DFT results

| crystal | system | method | avg. Ge-host bond length (top atomic layer) [angstrom] | mean Ge–host bond length d$_{avg}$ at a site in the second atomic layer [angstrom] | average germanium–host bond length (germanium in the third atomic layer) [angstrom] | mean Ge–host nearest-neighbor distance in the fourth atomic layer [angstrom] | mean bond length ⟨d(Ge–host)⟩ for Ge at a site in the 6th atomic layer [angstrom] |
|---|---|---|---|---|---|---|---|
| clean InSb (110) facet | neutral Ge atom on In's site, 1.80 nm² cell | r2SCAN+rVV10 | 2.67 | 2.74 | 2.74 | 2.75 | 2.75 |